DFT results

Sc<sub>5</sub>Cu<sub>5</sub>O<sub>13</sub> (scandium copper oxide) [#1], Y atom occupying a Sc lattice site (Y<sub>Sc</sub>) (site 3 of 5), 10% Y-doped by r2SCAN+D3(BJ)-ATM => net spin moment of the cell 4 μB, largest spin moment on one atom 0.595 μB
intermetallic MgTaNi<sub>2</sub> [#123], Nb atom occupying a Ta lattice site (Nb<sub>Ta</sub>), sublattice concentration 1/8 by DFT-r2SCAN => lattice constant a 3.082 Å, lattice constant c 6.240 Å, mean distance from the doped site to its 8 nearest neighbours 2.556 Å, change in volume per atom 0.086 %
platinum (Pt) [#139], substitutional Au (Au<sub>Pt</sub>), sublattice concentration 1/32 by DFT-HSE06 => density of states within about 0.4 eV of the Fermi level 0.874 states/eV per atom
Ga2Al2NP3 [P3m1], (11-20) surface, 3.7 Å film by PBEsol+D3 => ionization potential 5.72 eV
MgHgO<sub>2</sub> (magnesium mercury oxide) [#15], (001) surface plane, 8.0 Å thick film by HISS => electron affinity 2.50 eV
VSn<sub>3</sub>SSe<sub>7</sub> [#6], two-dimensional (2D) nanosheet, 1L by DFT (LDA) (remark: doubtful: it includes the strain energy of another functional's geometry) => formation energy -0.35 eV per atom
Y<sub>6</sub>As<sub>3</sub>TeS<sub>2</sub> [#12], neutral As-site vacancy (V<sub>As</sub>) (site 1 of 2), 36-atom host supercell by DFT (LDA) => density of states within about 0.4 eV of the Fermi level 0.395 states/eV per atom
CaMoO4 [C2/c], Re substituting for Mo, 1 in 4 by r2SCAN+rVV10 => substitution energy 2.41 eV
HfNbNiGe<sub>2</sub> (hafnium niobium nickel germanide) [#12] by r2SCAN+SOC => density of states within about 0.4 eV of the Fermi level 0.478 states/eV per atom
HfZr2TiS8 [Cm], neutral S vacancy (site 6 of 8), 24-atom cell by HLE16 (remark: doubtful: the moment doesn't fit the electron count, so bands are partly filled on this k-mesh) => computed widest gap near the Fermi level 0.224 eV, computed gap between filled and empty levels 0.000 eV
Al<sub>4</sub>PAs<sub>3</sub> [#156] by DFT-PBEsol => transverse speed of sound in a polycrystal 3.409 km/s, elastic Debye temperature 402.1 K
CoNiInSb (cobalt nickel indium antimonide) [#51], neutral antisite Co on the In sublattice (Co<sub>In</sub>), 32-atom host supercell by HSE03 => density of states within about 0.4 eV of the Fermi level 0.372 states/eV per atom, spin polarisation near the Fermi level -1.94 %, net spin moment of the cell 12.92 μB, largest spin moment on one atom 2.109 μB
Ba4CaSn3O12 [Im-3m], neutral O vacancy (next to 1 Ca and 1 Sn), 40-atom cell, from the pure elements by OFR2 (remark: doubtful: it includes the strain energy of another functional's geometry) => formation energy 0.12 eV
Mn₂SeSO₈ [Amm2, No. 38] by BLYP+U => net magnetic moment 0.83 μB per atom
BaNiGe<sub>2</sub> (barium nickel germanide) [#11] by HSEsol => density of states within about 0.4 eV of the Fermi level 0.442 states/eV per atom
intermetallic Ca<sub>3</sub>Mg<sub>3</sub>In<sub>2</sub>Ga [#189] by DFT-r2SCAN => lattice constant a 7.989 Å, lattice constant c 4.284 Å, density 3.454 g/cm³, mean distance to the nearest neighbour 3.042 Å, shortest distance between two atoms 2.860 Å